We ran PBEsol on HfTa2Ge6 in No. 21 (-1% biaxial strain in the (100) plane) and found that its calculated band gap E_g is 0.00 eV.
When Na2SrSnO4 in No. 187 (-1.6% uniaxial strain along [0001]) is calculated with GW (G₀W₀@PBE), the calculated band gap E_g is 1.79 eV.
When La2NiZnSe6 in No. 148 is calculated with PBE+U, the calculated band gap E_g is 0.00 eV.
When ordered SnS0.5Se1.5 in No. 156 is calculated with HSE06@PBE, the calculated band gap E_g is 1.14 eV.
We ran GW (G₀W₀@PBE) on ZnGeO2 in No. 36 and found that its calculated band gap E_g is 2.19 eV.
When GeSi5C6 in No. 156 is calculated with HSE06, the calculated band gap E_g is 2.67 eV.
We ran PBE+D3 on ordered Ba0.5Ca0.5Mg2P2 in No. 10 (+2% biaxial strain in the (100) plane) and found that its calculated band gap E_g is 1.41 eV.
When ordered Ba0.5Sr0.25Ca0.25TiO3 in No. 139 (-1% biaxial strain in the (110) plane) is calculated with PBEsol, the calculated band gap E_g is 1.77 eV.
When Zr2Si3C3Sn2 in No. 156 (on the lattice of Ge2Si3C3Sn2) is calculated with LDA, the calculated band gap E_g is 0.00 eV.
When SnSiGe2 in R3m (+2.4% uniaxial strain along [0001]) is calculated with LDA, the calculated band gap E_g is 0.00 eV.
When antifluorite Na2S in Fm-3m is calculated with PBE+D3(BJ), the calculated band gap E_g is 2.67 eV.
We ran HSE03 on Pb2ZrTiO6 in P4mm (-3% uniaxial strain along [001]) and found that its calculated band gap E_g is 3.50 eV.